Calculated properties

At the LAK on r²SCAN geometries level, a Ga atom (bonded to 4 O; 2.61 Å from the defect) at interstitial H (charge +1; as a hydroxyl; nearest metals Zn at 2.3 Å, In at 2.5 Å, Zn at 2.6 Å, Ga at 2.6 Å and Zn at 2.8 Å) in non-crystalline InGaZnO₄ (remark: such values missed their lab check; a learned potential made the glass) shows a ⁷¹Ga quadrupolar coupling constant C_Q of 18.5 MHz.